Computed values

Task: estimate the HSE06+D3(BJ) result for the H interstitial near the amorphous HfO2/monolayer WS2 interface (in amorphous HfO2, 4.3 Å away from interface 1, relaxed coordination 1 × Hf + 1 × O in charge state +1 and 2 × Hf in charge state -1) (remark: one site in one model; a metastable level; its depth differs with its charge; this method missed its lab check).
Answer: trap level Et(0/-1) measured from EV of the WS2 monolayer 0.35 eV, (0/-1) thermodynamic charge transition level referenced to the conduction-band minimum of monolayer WS2, positive downward 1.72 eV, Fermi level above the amorphous HfO2 VBM at which charge states 0 and -1 have equal formation energy 1.64 eV and (0/-1) charge transition level below the CBM of amorphous HfO2 3.92 eV